{"compound": "Cu2AuZn2", "space_group": "C2/m", "method": "DFT-r2SCAN", "shear modulus [GPa]": 39.3, "Young's modulus [GPa]": 108, "Poisson ratio": 0.37, "density [g/cm³]": 11.1, "hydrostatic bulk modulus [GPa]": 138, "universal anisotropy index": 3.0}
{"compound": "LuPdZn", "space_group": "P-62m", "method": "DFT-r2SCAN", "shear modulus [GPa]": 26.5, "Young's modulus [GPa]": 73.2, "Poisson ratio": 0.38, "density [g/cm³]": 10.3, "hydrostatic bulk modulus [GPa]": 104, "universal anisotropy index": 0.57}
{"compound": "ScUS3", "space_group": "Cmcm", "method": "DFT-r2SCAN", "shear modulus [GPa]": 46.9, "Young's modulus [GPa]": 119, "Poisson ratio": 0.27, "density [g/cm³]": 5.94, "hydrostatic bulk modulus [GPa]": 84.0, "universal anisotropy index": 0.25}
{"compound": "Sr2Ni3CuSb4", "space_group": "P-4m2", "method": "DFT-r2SCAN", "shear modulus [GPa]": 31.4, "Young's modulus [GPa]": 83.4, "Poisson ratio": 0.33, "density [g/cm³]": 7.13, "hydrostatic bulk modulus [GPa]": 80.3, "universal anisotropy index": 0.03}
{"compound": "Sc6SiSe3S2", "space_group": "C2/m", "method": "DFT-r2SCAN", "shear modulus [GPa]": 57.8, "Young's modulus [GPa]": 143, "Poisson ratio": 0.23, "density [g/cm³]": 4.24, "hydrostatic bulk modulus [GPa]": 89.4, "universal anisotropy index": 0.55}
{"compound": "K2CaCdP2", "space_group": "Ibam", "method": "r2SCAN+rVV10", "shear modulus [GPa]": 16.4, "Young's modulus [GPa]": 41.6, "Poisson ratio": 0.27, "density [g/cm³]": 2.91, "hydrostatic bulk modulus [GPa]": 30.3, "universal anisotropy index": 0.56}
{"compound": "C8H18Si2", "space_group": "P21/c", "method": "r2SCAN+rVV10", "shear modulus [GPa]": 4.4, "Young's modulus [GPa]": 11.2, "Poisson ratio": 0.28, "density [g/cm³]": 1.02, "hydrostatic bulk modulus [GPa]": 8.5, "universal anisotropy index": 0.61}
{"compound": "Cu9Zn2Ge", "space_group": "P4/mmm", "method": "DFT-r2SCAN", "shear modulus [GPa]": 50.5, "Young's modulus [GPa]": 136, "Poisson ratio": 0.35, "density [g/cm³]": 8.90, "hydrostatic bulk modulus [GPa]": 148, "universal anisotropy index": 2.0}
{"compound": "CaPd4In2Sn", "space_group": "R-3m", "method": "DFT-r2SCAN", "shear modulus [GPa]": 26.7, "Young's modulus [GPa]": 73.8, "Poisson ratio": 0.38, "density [g/cm³]": 9.17, "hydrostatic bulk modulus [GPa]": 102, "universal anisotropy index": 0.67}
{"compound": "Hf3PdZn2", "space_group": "P4mm", "method": "DFT-r2SCAN", "shear modulus [GPa]": 59.7, "Young's modulus [GPa]": 155, "Poisson ratio": 0.30, "density [g/cm³]": 11.9, "hydrostatic bulk modulus [GPa]": 132, "universal anisotropy index": 1.1}
{"compound": "V2Co3Ga3", "space_group": "Immm", "method": "DFT-r2SCAN", "shear modulus [GPa]": 97.5, "Young's modulus [GPa]": 244, "Poisson ratio": 0.25, "density [g/cm³]": 8.36, "hydrostatic bulk modulus [GPa]": 162, "universal anisotropy index": 0.34}
{"compound": "Mg4Al3", "space_group": "P6/mmm", "method": "DFT-r2SCAN", "shear modulus [GPa]": 24.0, "Young's modulus [GPa]": 63.0, "Poisson ratio": 0.31, "density [g/cm³]": 2.13, "hydrostatic bulk modulus [GPa]": 54.4, "universal anisotropy index": 0.73, "experimental value": "Mg4Al3 (phase not stated): density 2.15 g/cm³"}
{"compound": "Zr3Pd3Zn2Al", "space_group": "Amm2", "method": "DFT-r2SCAN", "shear modulus [GPa]": 44.7, "Young's modulus [GPa]": 121, "Poisson ratio": 0.36, "density [g/cm³]": 7.97, "hydrostatic bulk modulus [GPa]": 141, "universal anisotropy index": 1.1}
{"compound": "BiMoF6", "space_group": "R-3", "method": "r2SCAN+U", "shear modulus [GPa]": 13.2, "Young's modulus [GPa]": 30.9, "Poisson ratio": 0.17, "density [g/cm³]": 5.36, "hydrostatic bulk modulus [GPa]": 12.0, "universal anisotropy index": 7.2}
{"compound": "MgMn2GaO6", "space_group": "P1", "method": "r2SCAN+U", "shear modulus [GPa]": 88.2, "Young's modulus [GPa]": 230, "Poisson ratio": 0.31, "density [g/cm³]": 5.09, "hydrostatic bulk modulus [GPa]": 196, "universal anisotropy index": 0.35}
{"compound": "LaPdCuAl2", "space_group": "P4/nmm", "method": "DFT-r2SCAN", "shear modulus [GPa]": 32.1, "Young's modulus [GPa]": 86.2, "Poisson ratio": 0.34, "density [g/cm³]": 6.30, "hydrostatic bulk modulus [GPa]": 92.4, "universal anisotropy index": 1.4}
{"compound": "CoAuZn5", "space_group": "P4/mmm", "method": "DFT-r2SCAN", "shear modulus [GPa]": 37.3, "Young's modulus [GPa]": 100, "Poisson ratio": 0.34, "density [g/cm³]": 9.39, "hydrostatic bulk modulus [GPa]": 104, "universal anisotropy index": 3.1}
{"compound": "La2NiPdGe2", "space_group": "P-6m2", "method": "DFT-r2SCAN", "shear modulus [GPa]": 28.6, "Young's modulus [GPa]": 77.8, "Poisson ratio": 0.36, "density [g/cm³]": 7.31, "hydrostatic bulk modulus [GPa]": 88.7, "universal anisotropy index": 0.22}
{"compound": "Mn2Sn", "space_group": "P63/mmc", "method": "DFT-r2SCAN", "shear modulus [GPa]": 30.1, "Young's modulus [GPa]": 78.9, "Poisson ratio": 0.31, "density [g/cm³]": 7.13, "hydrostatic bulk modulus [GPa]": 68.6, "universal anisotropy index": 1.1}
{"compound": "Y4Pt3Ga", "space_group": "Pmm2", "method": "DFT-r2SCAN", "shear modulus [GPa]": 32.1, "Young's modulus [GPa]": 86.9, "Poisson ratio": 0.35, "density [g/cm³]": 9.33, "hydrostatic bulk modulus [GPa]": 98.3, "universal anisotropy index": 0.62}
{"compound": "TiPdCuIn", "space_group": "F-43m", "method": "DFT-r2SCAN", "shear modulus [GPa]": 36.7, "Young's modulus [GPa]": 102, "Poisson ratio": 0.38, "density [g/cm³]": 8.80, "hydrostatic bulk modulus [GPa]": 147, "universal anisotropy index": 6.9}
{"compound": "RuSi", "space_group": "Pnma", "method": "DFT-r2SCAN", "shear modulus [GPa]": 115, "Young's modulus [GPa]": 297, "Poisson ratio": 0.29, "density [g/cm³]": 7.99, "hydrostatic bulk modulus [GPa]": 233, "universal anisotropy index": 0.17, "experimental value": "RuSi (cubic): density 8.246 g/cm³"}
{"compound": "Na4Sn4(C2O4)3F6", "space_group": "P-1", "method": "DFT-r2SCAN", "shear modulus [GPa]": 12.5, "Young's modulus [GPa]": 31.6, "Poisson ratio": 0.26, "density [g/cm³]": 3.55, "hydrostatic bulk modulus [GPa]": 17.3, "universal anisotropy index": 3.9}
{"compound": "triclinic (NH4)2Mo4O13", "method": "r2SCAN+rVV10", "shear modulus [GPa]": 16.3, "Young's modulus [GPa]": 42.4, "Poisson ratio": 0.30, "density [g/cm³]": 3.61, "hydrostatic bulk modulus [GPa]": 33.5, "universal anisotropy index": 1.4}